| Crystal | Case | Method | Remark | Result |
|---|---|---|---|---|
| the reaction RhCl(PF3)2* → RhCl(PF3)* + PF3* on Rh(111) precovered with 2.5 Cl per nm² | 1.57 nm² cell | harmonic transition-state theory on RPBE//rev-vdW-DF2 | it may split as it lands; no saddle, as the path falls straight to the products; may be too fast, as any rise to the separated fragments isn't counted | base-10 logarithm of the forward reaction rate constant in s⁻¹ at 200 °C 11.0; base-10 logarithm of the forward reaction rate constant in s⁻¹ at 300 °C 11.2; base-10 logarithm of the forward reaction rate constant in s⁻¹ at 400 °C 11.4 |
| SiHOC(CH₃)(CHC(CH₃)(O))(a) → SiOC(CH₃)(CHC(CH₃)(O))(a) + H(a) on iridium(111) | - | harmonic transition-state theory on RPBE//rev-vdW-DF2 | - | base-10 logarithm of the forward reaction rate constant in s⁻¹ at 200 °C 9.2; base-10 logarithm of the forward reaction rate constant in s⁻¹ at 300 °C 9.9; base-10 logarithm of the forward reaction rate constant in s⁻¹ at 400 °C 10.4; log10 kb (s⁻¹ per site, unit coverages) at 300 °C 10.4 |
| the reaction Al(CH3CH(CH2)CH3)(CH3)* → Al(CH3CH(CH2)CH3)* + CH3* on Al-terminated γ-TiAl(110) | - | harmonic transition-state theory on rev-vdW-DF2 | this method missed its lab check on barriers | base-10 logarithm of the forward reaction rate constant in s⁻¹ at 200 °C 11.7; base-10 logarithm of the forward reaction rate constant in s⁻¹ at 300 °C 11.9; base-10 logarithm of the forward reaction rate constant in s⁻¹ at 400 °C 12.0; log10 kb (s⁻¹ per site, unit coverages) at 300 °C 10.5 |
| reaction Al(Me-amd)I* → Al(Me-amd)* + I* on Al-terminated θ-CuAl2(001) | Me-amd: N,N'-dimethylacetamidinate | harmonic transition-state theory on r²SCAN+rVV10//rev-vdW-DF2 | the same calculation in rev-vdW-DF2 missed its lab check on barriers | base-10 logarithm of the forward reaction rate constant in s⁻¹ at 200 °C 8.1; base-10 logarithm of the forward reaction rate constant in s⁻¹ at 300 °C 9.0; base-10 logarithm of the forward reaction rate constant in s⁻¹ at 400 °C 9.6; log10 kb (s⁻¹ per site, unit coverages) at 300 °C 10.4 |
| Mo(PF₃)₆* dissociation into Mo(PF₃)₅* and PF₃* on Mo(110) | - | harmonic transition-state theory on RPBE//rev-vdW-DF2 | only an estimate, as no saddle converged; a reactant or product has no intact minimum; further bonds break past the saddle; the reactant is unbound in this method, so this means little | base-10 logarithm of the forward reaction rate constant in s⁻¹ at 200 °C -10.5; base-10 logarithm of the forward reaction rate constant in s⁻¹ at 300 °C -6.5; base-10 logarithm of the forward reaction rate constant in s⁻¹ at 400 °C -3.7 |
| SiN* dissociation to N* and Si* on δ-Ni₂Si(100) with Ni termination (indexed with b < a < c) | - | harmonic transition-state theory on RPBE//rev-vdW-DF2 | - | base-10 logarithm of the forward reaction rate constant in s⁻¹ at 200 °C 2.7; base-10 logarithm of the forward reaction rate constant in s⁻¹ at 300 °C 4.4; base-10 logarithm of the forward reaction rate constant in s⁻¹ at 400 °C 5.7 |
| surface reaction SiHCH₃_ads → CH₃_ads + SiH_ads on tetragonal MoSi₂(112), Si termination | - | harmonic transition-state theory on rev-vdW-DF2 | this method missed its lab check on barriers | base-10 logarithm of the forward reaction rate constant in s⁻¹ at 200 °C 1.8; base-10 logarithm of the forward reaction rate constant in s⁻¹ at 300 °C 3.7; base-10 logarithm of the forward reaction rate constant in s⁻¹ at 400 °C 5.0 |
| the reaction Rh(CH3)Cl2* → RhCl2* + CH3* on Al/Rh-terminated RhAl(110) | - | harmonic transition-state theory on rev-vdW-DF2 | this method missed its lab check on barriers | base-10 logarithm of the forward reaction rate constant in s⁻¹ at 200 °C 5.8; base-10 logarithm of the forward reaction rate constant in s⁻¹ at 300 °C 6.9; base-10 logarithm of the forward reaction rate constant in s⁻¹ at 400 °C 7.7; log10 kb (s⁻¹ per site, unit coverages) at 300 °C 4.7 |
| loss of SiH₃ from cyclo[C(CH₂CH₃)(SiH₃)CHCHCHCH](a) to give EtCp(a) + SiH₃(a) on NiSi₂ (Si-terminated (111) surface) | - | harmonic transition-state theory on optB88-vdW//rev-vdW-DF2 | the same calculation in rev-vdW-DF2 missed its lab check on barriers | base-10 logarithm of the forward reaction rate constant in s⁻¹ at 200 °C 4.6; base-10 logarithm of the forward reaction rate constant in s⁻¹ at 300 °C 6.2; base-10 logarithm of the forward reaction rate constant in s⁻¹ at 400 °C 7.3; log10 kb (s⁻¹ per site, unit coverages) at 300 °C -3.2; log10 γ at 300 °C, γ = reaction probability per gas-surface collision -4.3 |
| reaction Ru(hfac)* → Ru* + hfac* on Ru(0001) | hfac: hexafluoroacetylacetonate | harmonic transition-state theory on optB88-vdW//rev-vdW-DF2 | the same calculation in rev-vdW-DF2 missed its lab check on barriers; an earlier saddle may be higher | base-10 logarithm of the forward reaction rate constant in s⁻¹ at 200 °C 10.5; base-10 logarithm of the forward reaction rate constant in s⁻¹ at 300 °C 10.9; base-10 logarithm of the forward reaction rate constant in s⁻¹ at 400 °C 11.2; log10 kb (s⁻¹ per site, unit coverages) at 300 °C 9.6 |
| elementary step cyclo[C(CHCH₂)CHCHCHCH]* → cyclo[C(CHCH)CHCHCHCH]* + H* on the Co(0001) surface | - | harmonic transition-state theory on optB88-vdW//rev-vdW-DF2 | the same calculation in rev-vdW-DF2 missed its lab check on barriers | base-10 logarithm of the forward reaction rate constant in s⁻¹ at 200 °C 8.0; base-10 logarithm of the forward reaction rate constant in s⁻¹ at 300 °C 8.9; base-10 logarithm of the forward reaction rate constant in s⁻¹ at 400 °C 9.6; log10 kb (s⁻¹ per site, unit coverages) at 300 °C 8.3 |
| SiH₃N(CH₃)₂* → SiH₂N(CH₃)₂* + H* on Co/Si-terminated CoSi(100) | - | harmonic transition-state theory on optB88-vdW//rev-vdW-DF2 | the same calculation in rev-vdW-DF2 missed its lab check on barriers; it probably has a faster way to split | base-10 logarithm of the forward reaction rate constant in s⁻¹ at 200 °C 12.6; base-10 logarithm of the forward reaction rate constant in s⁻¹ at 300 °C 12.7; base-10 logarithm of the forward reaction rate constant in s⁻¹ at 400 °C 12.8; log10 kb (s⁻¹ per site, unit coverages) at 300 °C 11.9; log10 γ at 300 °C, γ = reaction probability per gas-surface collision 0.0 |